Simulation summary

Mn at the Σ13(431)[-111] symmetric tilt GB in bcc Mo, solute in place of Mo, solute density per area 3.95 nm⁻² by DFT (LDA) (remark: the functionals differ on the solute's moment) -> magnetic moment of the Mn solute 0.86 μ_B
Mn substituting for Si at the (131) twin boundary in C54 TiSi2, 2.74 solute atoms per nm², with a the shortest axis and c the longest by DFT (LDA) -> magnetic moment of the Mn solute 2.27 μ_B